Ir(MeCp)(cod) adsorbed on Ir(111) precovered with 5.0 O per nm², 1.61 nm² cell, cod: 1,5-cyclooctadiene by rev-vdW-DF2 (remark: this method missed its lab check on clean surfaces) => adsorption energy (negative if bound) -1.50 eV, change in adsorption energy from the clean surface (positive if weaker) -0.21 eV
Al(iPr-amd)I2 adsorbed on Al/Cu-terminated θ-CuAl2(101), iPr-amd: N,N'-diisopropylacetamidinate by r²SCAN+rVV10//rev-vdW-DF2 (remark: the same calculation in rev-vdW-DF2 missed its lab check; some starts fell apart, so it may be short-lived) => adsorption energy (negative if bound) -1.51 eV, formation energy (against Al(s), CH4(g), NH3(g), HI(g) and H2(g)) 2.47 eV
(CH3)2NNH2* on Cl-precovered Mo(110), 8.0 Cl nm⁻², cell cross-section 1.12 nm^2 by r²SCAN+rVV10//rev-vdW-DF2 (remark: the same calculation in rev-vdW-DF2 missed its lab check on clean surfaces; the layer rearranges into a higher form than its reference, and a lower one may exist) => adsorption energy (negative if bound) -0.47 eV, change in adsorption energy from the clean surface (positive if weaker) 1.50 eV
Ru(dmpd)2 adsorbed on Ru(0001) precovered with 7.5 CO per nm², 1.59 nm² cell, dmpd: 2,4-dimethylpentadienyl by r²SCAN+rVV10//rev-vdW-DF2 (remark: the same calculation in rev-vdW-DF2 missed its lab check on clean surfaces) => adsorption energy (negative if bound) -1.97 eV, change in adsorption energy from the clean surface (positive if weaker) -0.02 eV
CH3CH2CH2CH3 adsorbed on Rh(100) by r²SCAN+rVV10//rev-vdW-DF2 (remark: the same calculation in rev-vdW-DF2 missed its lab check) => adsorption energy (negative if bound) -0.74 eV, formation energy (against CH4(g) and H2(g)) 1.48 eV
WCl6 adsorbed on Si(100)-(2×1) with one OH and one H per dimer, all OH on the same side of the row, undissociated, 0.85 molecules/nm² by r²SCAN+rVV10 (remark: not checked against measurements; the gap nearly closes, so it's sensitive to the cell and method; the surface is metastable, as it has a lower form; at best metastable, as a reacted form is lower in r2SCAN+rVV10) => adsorption energy (negative if bound) -0.78 eV
TiF4 adsorbed on Al-terminated γ-TiAl(110) precovered with 6.6 C2H5 per nm², cell cross-section 1.37 nm^2 by rev-vdW-DF2 (remark: this method missed its lab check on clean surfaces; the surface itself rearranges; the layer rearranges into a higher form than its reference, and a lower one may exist; may include a further rebuilding of the surface) => adsorption energy (negative if bound) -0.12 eV, change in adsorption energy from the clean surface (positive if weaker) 2.38 eV
Co(CO)3(NO) on NH-terminated TiN(111), with 1 ML NH in the next-layer N sites, undissociated, 1.08 molecules/nm² by vdW-DF2 (remark: not checked against measurements; an idealized termination) => adsorption energy (negative if bound) -0.52 eV
W(NtBu)2(NMe2)2 adsorbed on 4H-SiC(0001), with one H on each top Si atom, undissociated, 0.64 molecules/nm² by HSE06-D3//r²SCAN+rVV10 (remark: not checked against measurements) => adsorption energy (negative if bound) -0.86 eV
GaMe3 adsorbed on GaN(10-10), with one F on each top Ga and one H on each top N, coverage 1.01 per nm², intact by rev-vdW-DF2//r²SCAN+rVV10 (remark: not checked against measurements; at best metastable, as a reacted form is lower in r2SCAN+rVV10) => adsorption energy (negative if bound) -0.64 eV
AlCl3 adsorbed on Al-terminated RuAl(100) precovered with 1.9 tmm per nm², 1.07 nm² cell, tmm: trimethylenemethane by RPBE//rev-vdW-DF2 (remark: the same calculation in rev-vdW-DF2 missed its lab check on clean surfaces) => adsorption energy (negative if bound) -1.31 eV, change in adsorption energy from the clean surface (positive if weaker) 0.37 eV
Hf(NEtMe)4 adsorbed on fluorinated bixbyite Y2O3(111), with 3.1 bridging F per nm², coverage 0.52 per nm², intact by ωB97M-V//r²SCAN+rVV10 (remark: not checked against measurements) => adsorption energy (negative if bound) -2.41 eV
Al(C2H5)3_ad on the RhAl(110) facet terminated by both Al and Rh and already bearing C2H5 at a surface density of 4.0 nm⁻², cell cross-section 1.01 nm^2 by rev-vdW-DF2 (remark: this method missed its lab check on clean surfaces; it may split as it lands) => adsorption energy (negative if bound) -1.13 eV, change in adsorption energy from the clean surface (positive if weaker) 0.61 eV
SiHCl3 on the Si-terminated (112) surface of tetragonal WSi2 bearing 9.6 CO species per nm², cell cross-section 1.24 nm^2 by RPBE//rev-vdW-DF2 (remark: the same calculation in rev-vdW-DF2 missed its lab check on clean surfaces; the surface itself rearranges; the layer rearranges into a lower form than its reference; the layer has a lower arrangement that the search missed; the search may have missed a lower arrangement of the layer; may include a further rebuilding of the surface; the layer is metastable) => adsorption energy (negative if bound) 0.41 eV, change in adsorption energy from the clean surface (positive if weaker) 0.18 eV
W(NtBu)2(NMe2)2 adsorbed on hydroxylated wurtzite ZnO(0001), with 5.6 bridging OH per nm², undissociated, 0.69 molecules/nm² by r²SCAN+rVV10 (remark: not checked against measurements; the slab has an unscreened polarization field; a bond of the surface opens) => adsorption energy (negative if bound) -2.64 eV
MoO2Cl2 adsorbed on Ge(111), with one Cl on each top Ge atom, coverage 0.80 per nm², intact by r²SCAN+rVV10 (remark: not checked against measurements) => adsorption energy (negative if bound) -0.30 eV
CH3_ad on the NiAl(110) facet terminated by both Al and Ni and already bearing PF3 at a surface density of 3.2 nm⁻², cell cross-section 0.94 nm^2 by r²SCAN+rVV10//rev-vdW-DF2 (remark: the same calculation in rev-vdW-DF2 missed its lab check on clean surfaces) => adsorption energy (negative if bound) -1.73 eV, change in adsorption energy from the clean surface (positive if weaker) -0.04 eV
atomic I coadsorbed with a pre-existing Br adlayer (6.5 atoms nm⁻²) on Si-terminated NbSi2(10-12), cell cross-section 1.53 nm^2 by rev-vdW-DF2 (remark: this method missed its lab check on clean surfaces; the surface itself rearranges) => adsorption energy (negative if bound) -1.96 eV, change in adsorption energy from the clean surface (positive if weaker) 0.85 eV
H2O2 adsorbate on the clean (111) surface of palladium, undissociated, 0.95 molecules/nm² by rev-vdW-DF2 (remark: the same calculation in r2SCAN+rVV10 missed its lab check; at best metastable, as a reacted form is lower in r2SCAN+rVV10) => adsorption energy (negative if bound) -0.49 eV
SiH3(NiPr2) adsorbed on bare monoclinic HfO2(001), coverage 0.95 per nm², intact by HSE06-D3//r²SCAN+rVV10 (remark: not checked against measurements; the surface is metastable, as it has a lower form; at best metastable, as a reacted form is lower in r2SCAN+rVV10; a bond of the surface opens) => adsorption energy (negative if bound) -2.55 eV
Sc(acac)3 adsorbed on Al/Sc-terminated Al3Sc(111) precovered with 15.3 Al per nm², 2.03 nm² cell, acac: acetylacetonate by rev-vdW-DF2 (remark: this method missed its lab check on clean surfaces; the surface itself rearranges; an adsorbed state may be short-lived) => adsorption energy (negative if bound) -2.09 eV
SiMe4 adsorbed on hydroxylated β-Ga2O3(010), with 5.8 terminal OH and 5.8 bridging OH per nm², undissociated, 0.73 molecules/nm² by rev-vdW-DF2//r²SCAN+rVV10 (remark: not checked against measurements) => adsorption energy (negative if bound) -0.42 eV
atomic I adsorbate on the Si termination of CoSi2(111) after preadsorption of CH2CHCH2 to a surface density of 6.3 per nm², cell cross-section 1.12 nm^2 by optB88-vdW//rev-vdW-DF2 (remark: the same calculation in rev-vdW-DF2 missed its lab check on clean surfaces; the surface itself rearranges; the layer rearranges into a higher form than its reference, and a lower one may exist; the search may have missed a lower arrangement of the layer) => adsorption energy (negative if bound) -1.80 eV, change in adsorption energy from the clean surface (positive if weaker) 0.66 eV
SiH2(NEt2)2 adsorbed on Si0.5Ge0.5(100), with OH on each dimer's Si and H on its Ge, on alternate sides of the row, coverage 0.41 per nm², intact by r²SCAN+rVV10 (remark: not checked against measurements; one random arrangement of the alloy) => adsorption energy (negative if bound) -0.87 eV
Hf(NEtMe)4 adsorbed on bare β-Si3N4(0001), undissociated, 0.67 molecules/nm² by rev-vdW-DF2//r²SCAN+rVV10 (remark: not checked against measurements; partly dissociated, with a bond stretched by over 18%; the surface is metastable, as it has a lower form) => adsorption energy (negative if bound) -7.37 eV
SiMe4 adsorbed on bare MgO(100), coverage 0.71 per nm², intact by RPBE-D3//r²SCAN+rVV10 (remark: not checked against measurements) => adsorption energy (negative if bound) -0.59 eV
HCOOH adsorbed on bare hexagonal La2O3(0001), coverage 0.83 per nm², intact by RPBE-D3//r²SCAN+rVV10 (remark: at best metastable, as a reacted form is lower in r2SCAN+rVV10; a bond of the surface opens) => adsorption energy (negative if bound) -0.37 eV
RuCp2 adsorbed on hydroxylated tetragonal SrTiO3(001), SrO-ended, with 3.3 OH that bridge two Sr and 3.3 lattice OH per nm², undissociated, 0.83 molecules/nm² by r²SCAN+rVV10 in VASP (remark: not checked against measurements; the real surface's reconstruction is left out; the surface is metastable, as it has a lower form) => adsorption energy (negative if bound) -0.82 eV
atomic Cl adsorbed on δ-Ni2Si(100) (indexed with b < a < c, Ni termination) pre-dosed to 5.7 I per nm², cell cross-section 1.05 nm^2 by rev-vdW-DF2 (remark: this method missed its lab check on clean surfaces) => adsorption energy (negative if bound) -3.21 eV, change in adsorption energy from the clean surface (positive if weaker) 0.35 eV
ClF3/α-cristobalite SiO2(101) with 4.9 F nm⁻², undissociated, 0.61 molecules/nm² by RPBE-D3//r²SCAN+rVV10 (remark: not checked against measurements) => adsorption energy (negative if bound) -0.21 eV
atomic N adsorbed on amorphous Ta2O5 with 4.7 OH per nm², coverage 0.79 per nm² by RPBE-D3//r²SCAN+rVV10 (remark: not checked against measurements; one small patch, and a learned potential made the glass; the surface is metastable, as it has a lower form; a bond of the surface opens) => adsorption energy (negative if bound) -1.73 eV, adsorption energy (against half a free N2 molecule) 3.33 eV
CH2CHCCH adsorbed on Si/Ti-terminated C54-TiSi2(131) (axes a < b < c) by RPBE//rev-vdW-DF2 (remark: the same calculation in rev-vdW-DF2 missed its lab check) => adsorption energy (negative if bound) -2.25 eV, formation energy (against CH4(g) and H2(g)) 4.87 eV